Q: What does DFT-PBEsol give for tetragonal PbSn4S5 (I4/mmm)?
A: The density is 5.835 g/cm³, the mean distance to the nearest neighbour is 2.839 Å, the lattice constant a is 4.077 Å, the lattice constant c is 28.84 Å and the mean distance from the S site to its 6 nearest neighbours is 2.884 Å.
In experiments on PbSn4S5 (montesite), the density is 5.66 g/cm³ (natural, massive; species status uncertain).

Task: estimate the MACE-MPA-0 (machine-learned potential) result for orthorhombic SrYCoO4 (Cmmm) (Amm2 atomic arrangement with 67% mixed pairs).
Answer: highest zone-centre vibration of the computed cell 471.5 cm⁻¹ and energy relative to the I4mm order -10.76 meV/atom